According to HISS, interstitial hydrogen near the interface between amorphous Al2O3 and the underlying amorphous InGaZnO4 (0.4 Å from interface 2 in a-InGaZnO4, bonded to 1 O for q = +1 and to 1 In for q = -1) (remark: one site in one model; shallow levels aren't counted) has a stable charge across the gap of amorphous InGaZnO4 of 1 e.
At the DFT-HSE06 level, interstitial H near the interface of amorphous SiO2 on amorphous InGaZnO4 (model 2) (amorphous InGaZnO4 layer, 0.2 Å away from interface 1, bonded to 1 oxygen when the charge is +1, and to 1 indium and 1 zinc when it is -1) (remark: one site in one model; shallow levels aren't counted; includes a wider rearrangement of the stack) shows a stable charge across the gap of amorphous InGaZnO4 of 1 e.
At the HISS level, oxygen vacancy (V_O) close to the interface between amorphous HfO2 and amorphous InGaZnO4 (site in the amorphous HfO2 film, 5.7 Å off interface 1, CN = 3 (Hf)) (remark: one site in one model; shallow levels aren't counted; a lower structure may be missing) shows a stable charge across the gap of amorphous InGaZnO4 of 2 e.